A neutral As vacancy defect (Vac_As) (site 4 of 4) in trigonal AlAs4Ga3 (#156) (32 atoms per supercell) was studied in DFT-HSE06 (remark: doubtful), where its net spin magnetic moment per cell equals 0.500 μB and its maximum spin magnetic moment on a single atom equals 0.056 μB.
The (010) surface of SrPb (Cmcm) (18.3 Å film) was studied in DFT-PBEsol, where its workfunction equals 2.35 eV.
A (001)-oriented surface of rocksalt InN (7.1 Å thick layer) was studied in DFT (LDA) (remark: doubtful), where its density of electronic states g(E) within roughly 0.2 eV on either side of the Fermi level equals 0.167 states/eV per atom.
A (11-20)-oriented surface of rhombohedral AgAl (#166) (4.4 Å thick layer) was studied in optB88-vdW, where its density of electronic states g(E) within roughly 0.2 eV on either side of the Fermi level equals 0.692 states/eV per atom.
A Se substitutional on Cl (Se_Cl) in hexagonal CaClH (#194) (1/8 substitution) was studied in DFT (LDA) (remark: doubtful: the moment doesn't fit the electron count, so bands are partly filled on this k-mesh), where its computed maximum bandgap in the neighbourhood of the Fermi energy equals 2.978 eV and its computed electronic gap between occupied and empty levels equals 0.000 eV.
Within MACE-MPA-0 (machine-learned potential), NiCuAl (P3m1) is found to have a formation enthalpy of -0.16 eV/atom.
Within PW91, a Zr substitutional on Hf (Zr_Hf) in C15 HfZn2 (#227) (1/8 substitution) (remark: doubtful) is found to have a density of electronic states g(E) within roughly 0.4 eV on either side of the Fermi level of 0.895 states/eV per atom.
A neutral Zr vacancy defect (Vac_Zr) (site 2 of 3) in monoclinic PtS4Te4Zr3 (#6) (24-atom cell, chemical potentials of the pure elements) was studied in DFT (LDA) (remark: doubtful: it includes the strain energy of another functional's geometry), where its formation enthalpy equals 5.38 eV.